When Be on B's site next to Be on B's site in h-BN in P63/mmc (at the measured lattice, charge -1, spin 1/2, about C2 symmetry, nucleus: N with 3 B at 1.43 to 1.47 Å, 2.44 Å from the atom with the most spin, mean of 2 alike) is calculated with r2SCAN on HSE06 geometries (remark: the sign means little, as η is near 1), the CQ(¹⁴N) is -0.44 MHz.

We ran r2SCAN on HSE06 geometries on a defect pair of a nitrogen vacancy and hafnium incorporated on the aluminum sublattice in wurtzite AlN in P63mc, no. 186 (charge 0, spin 1, about Cs symmetry, nucleus: N with 4 Al at 1.87 to 1.92 Å, 3.63 Å from the atom with the most spin, mean of 2 alike) and found that its CQ(¹⁴N) is -0.14 MHz and its integrated spin magnetization in the atom's Voronoi volume is 0.056 electrons.

We ran r2SCAN on HSE06 geometries on a defect pair of oxygen incorporated on the nitrogen sublattice and manganese incorporated on the gallium sublattice in wurtzite GaN in P63mc, no. 186 (charge 0, spin 5/2, about Cs symmetry, nucleus: N with 3 Ga at 1.90 to 1.92 Å and 1 Mn at 2.05 Å, 2.05 Å from the atom with the most spin, mean of 3 alike) and found that its CQ(¹⁴N) is -1.37 MHz and its integrated spin magnetization in the atom's Voronoi volume is 0.077 electrons.